Simulation summary

Within ωB97X-D3(BJ), the abstraction reaction RhCl3 + SiH3 → RhCl2 + SiH3Cl in the gas phase is found to have a Hirshfeld charge on the Rh in the first product of 0.49 e, a Si-Cl distance (new bond in the second product) of 2.05 Å, a Si-Cl Mayer bond order (new bond in the second product) of 1.13 and a Hirshfeld charge on the Si in the second product of 0.34 e. the gas-phase abstraction Rh(acac)(cod) + H → Rh(CH3C(O)CHC(CH2)O)(cod) + H2 (acac: acetylacetonate, cod: 1,5-cyclooctadiene) was studied in ωB97X-D3(BJ), where its Hirshfeld charge on the Rh in the first product equals 0.34 e, its H-H distance (new bond in the second product) equals 0.76 Å and its H-H Mayer bond order (new bond in the second product) equals 1.00. the gas-phase abstraction Rh(Me-amd)(CO)2 + H → Rh(CH3NC(CH2)NCH3)(CO)2 + H2 (Me-amd: N,N'-dimethylacetamidinate) was studied in ωB97X-D3(BJ), where its Hirshfeld charge on the Rh in the first product equals 0.22 e, its H-H distance (new bond in the second product) equals 0.76 Å and its H-H Mayer bond order (new bond in the second product) equals 1.00. Within ωB97X-D3(BJ), the gas-phase abstraction Rh(C2H4)2(acac) + OH → Rh(CH3C(O)CHC(CH2)O)(C2H4)2 + H2O (acac: acetylacetonate) is found to have a Hirshfeld charge on the Rh in the first product of 0.36 e, a O-H distance (new bond in the second product) of 0.96 Å, a O-H Mayer bond order (new bond in the second product) of 1.00 and a Hirshfeld charge on the O in the second product of -0.33 e. Within ωB97X-D3(BJ), the gas-phase abstraction Rh(Me-amd)(CO)2 + OH → Rh(CH3NC(CH2)NCH3)(CO)2 + H2O (Me-amd: N,N'-dimethylacetamidinate) is found to have a Hirshfeld charge on the Rh in the first product of 0.22 e, a O-H distance (new bond in the second product) of 0.96 Å, a O-H Mayer bond order (new bond in the second product) of 1.00 and a Hirshfeld charge on the O in the second product of -0.33 e.